DFT results

According to PBEsol + transition-state theory with r²SCAN vibrations, niobium trialuminide (Al3Nb) (No. 139) (Nb-rich by 0.2 at.%, D0_22 phase) (remark: the same calculation in r2SCAN missed its lab check on diffusion in compounds; leaves out a mechanism that could be faster; a lower path may exist) has a Arrhenius activation energy at 300 °C of the net-transport (not tracer) diffusivity of Al (in the basal plane) of 2.44 eV, a log10 of the net-transport (not tracer) diffusivity of Al in cm²/s at 100 °C (in the basal plane) of -34.8, a log10 of the net-transport (not tracer) diffusivity of Al in cm²/s at 300 °C (in the basal plane) of -23.3 and a log10 of the net-transport (not tracer) diffusivity of Al in cm²/s at 400 °C (in the basal plane) of -20.1.
According to PBEsol + transition-state theory with r²SCAN vibrations, Ni2Al3 (No. 164) (0.2 at% Ni above stoichiometry) (remark: the same calculation in r2SCAN missed its lab check on diffusion in compounds; leaves out a mechanism that could be faster; a lower path may exist) has a Arrhenius activation energy at 300 °C of the net-transport (not tracer) diffusivity of Al (in the basal plane) of 3.18 eV, a log10 of the net-transport (not tracer) diffusivity of Al in cm²/s at 100 °C (in the basal plane) of -45.3, a log10 of the net-transport (not tracer) diffusivity of Al in cm²/s at 300 °C (in the basal plane) of -30.4 and a log10 of the net-transport (not tracer) diffusivity of Al in cm²/s at 400 °C (in the basal plane) of -26.2.
At the PBEsol + transition-state theory with r²SCAN vibrations level, titanium trialuminide (Al3Ti) (No. 139) (stoichiometric composition, Strukturbericht D0_22) (remark: the same calculation in r2SCAN missed its lab check on diffusion in compounds; a lower path may exist) shows a Arrhenius activation energy at 300 °C of the net-transport (not tracer) diffusivity of Al (along c) of 3.54 eV, a log10 of the net-transport (not tracer) diffusivity of Al in cm²/s at 100 °C (along c) of -48.2, a log10 of the net-transport (not tracer) diffusivity of Al in cm²/s at 300 °C (along c) of -31.5 and a log10 of the net-transport (not tracer) diffusivity of Al in cm²/s at 400 °C (along c) of -26.8.
At the r²SCAN + transition-state theory with r²SCAN vibrations level, zirconium trialuminide (Al3Zr) (No. 139) (Zr-rich by 0.2 at.%, D0_23 phase) (remark: this method missed its lab check on diffusion in compounds; a lower path may exist) shows a Arrhenius activation energy at 300 °C of the net-transport (not tracer) diffusivity of Al (in the basal plane) of 2.18 eV, a log10 of the net-transport (not tracer) diffusivity of Al in cm²/s at 100 °C (in the basal plane) of -32.1, a log10 of the net-transport (not tracer) diffusivity of Al in cm²/s at 300 °C (in the basal plane) of -21.9, a log10 of the net-transport (not tracer) diffusivity of Al in cm²/s at 400 °C (in the basal plane) of -19.1, a prefactor of the net-transport (not tracer) diffusivity of Al (in the basal plane) of 0.002 cm²/s and an activation volume of the net-transport (not tracer) diffusivity of Al (in the basal plane) of 0.74 atomic volumes.
According to r²SCAN + transition-state theory with r²SCAN vibrations, Zr4Al3 (No. 191) (0.2 at% Al above stoichiometry) (remark: this method missed its lab check on diffusion in compounds; leaves out a mechanism that could be faster; a lower path may exist) has a Arrhenius activation energy at 300 °C of the net-transport (not tracer) diffusivity of Al (along c) of 4.52 eV, a log10 of the net-transport (not tracer) diffusivity of Al in cm²/s at 100 °C (along c) of -61.3, a log10 of the net-transport (not tracer) diffusivity of Al in cm²/s at 300 °C (along c) of -40.0, a log10 of the net-transport (not tracer) diffusivity of Al in cm²/s at 400 °C (along c) of -34.1, a prefactor of the net-transport (not tracer) diffusivity of Al (along c) of 0.6 cm²/s and an activation volume of the net-transport (not tracer) diffusivity of Al (along c) of 0.40 atomic volumes.
According to RPBE + transition-state theory with r²SCAN vibrations, CuAl (C2/m) (0.2 at.% excess Al, cell with β = 125°) (remark: the same calculation in r2SCAN missed its lab check on diffusion in compounds; leaves out a mechanism that could be faster; a lower path may exist) has a Arrhenius activation energy at 300 °C of the net-transport (not tracer) diffusivity of Al (along c) of 1.58 eV, a log10 of the net-transport (not tracer) diffusivity of Al in cm²/s at 100 °C (along c) of -21.7, a log10 of the net-transport (not tracer) diffusivity of Al in cm²/s at 300 °C (along c) of -15.0 and a log10 of the net-transport (not tracer) diffusivity of Al in cm²/s at 400 °C (along c) of -12.9.
At the r²SCAN + transition-state theory with r²SCAN vibrations level, Cu2Al3 (P-3m1) (0.2 at.% excess Cu) (remark: this method missed its lab check on diffusion in compounds; a lower path may exist) shows a Arrhenius activation energy at 300 °C of the net-transport (not tracer) diffusivity of Al (in the basal plane) of 1.24 eV, a log10 of the net-transport (not tracer) diffusivity of Al in cm²/s at 100 °C (in the basal plane) of -18.8, a log10 of the net-transport (not tracer) diffusivity of Al in cm²/s at 300 °C (in the basal plane) of -13.1, a log10 of the net-transport (not tracer) diffusivity of Al in cm²/s at 400 °C (in the basal plane) of -11.5, a prefactor of the net-transport (not tracer) diffusivity of Al (in the basal plane) of 0.006 cm²/s and an activation volume of the net-transport (not tracer) diffusivity of Al (in the basal plane) of 0.87 atomic volumes.
According to PBEsol + transition-state theory with r²SCAN vibrations, Re2Al (No. 139) (0.2 at% Re above stoichiometry) (remark: the same calculation in r2SCAN missed its lab check on diffusion in compounds; a lower path may exist) has a Arrhenius activation energy at 300 °C of the net-transport (not tracer) diffusivity of Al (in the basal plane) of 5.17 eV, a log10 of the net-transport (not tracer) diffusivity of Al in cm²/s at 100 °C (in the basal plane) of -72.5, a log10 of the net-transport (not tracer) diffusivity of Al in cm²/s at 300 °C (in the basal plane) of -48.1 and a log10 of the net-transport (not tracer) diffusivity of Al in cm²/s at 400 °C (in the basal plane) of -41.4.
At the r²SCAN + transition-state theory with r²SCAN vibrations level, Cu3Al (No. 59) (stoichiometric composition, lattice parameter a smaller than b) (remark: this method missed its lab check on diffusion in compounds; leaves out a mechanism that could be faster; a lower path may exist) shows a Arrhenius activation energy at 300 °C of the net-transport (not tracer) diffusivity of Al (along c) of 2.24 eV, a log10 of the net-transport (not tracer) diffusivity of Al in cm²/s at 100 °C (along c) of -31.8, a log10 of the net-transport (not tracer) diffusivity of Al in cm²/s at 300 °C (along c) of -21.2, a log10 of the net-transport (not tracer) diffusivity of Al in cm²/s at 400 °C (along c) of -18.3, a prefactor of the net-transport (not tracer) diffusivity of Al (along c) of 0.03 cm²/s and an activation volume of the net-transport (not tracer) diffusivity of Al (along c) of 0.91 atomic volumes.
At the r²SCAN + transition-state theory with r²SCAN vibrations level, HfAl (No. 63) (ideal stoichiometry) (remark: this method missed its lab check on diffusion in compounds; a lower path may exist) shows a Arrhenius activation energy at 300 °C of the net-transport (not tracer) diffusivity of Al (along c) of 3.32 eV, a log10 of the net-transport (not tracer) diffusivity of Al in cm²/s at 100 °C (along c) of -45.9, a log10 of the net-transport (not tracer) diffusivity of Al in cm²/s at 300 °C (along c) of -30.3, a log10 of the net-transport (not tracer) diffusivity of Al in cm²/s at 400 °C (along c) of -25.9, a prefactor of the net-transport (not tracer) diffusivity of Al (along c) of 0.09 cm²/s and an activation volume of the net-transport (not tracer) diffusivity of Al (along c) of 0.69 atomic volumes.
According to PBEsol + transition-state theory with r²SCAN vibrations, Al3Y (P63/mmc) (0.2 at.% excess Al) (remark: the same calculation in r2SCAN missed its lab check on diffusion in compounds; a lower path may exist) has a Arrhenius activation energy at 300 °C of the net-transport (not tracer) diffusivity of Al (in the basal plane) of 2.90 eV, a log10 of the net-transport (not tracer) diffusivity of Al in cm²/s at 100 °C (in the basal plane) of -38.9, a log10 of the net-transport (not tracer) diffusivity of Al in cm²/s at 300 °C (in the basal plane) of -25.3 and a log10 of the net-transport (not tracer) diffusivity of Al in cm²/s at 400 °C (in the basal plane) of -21.5.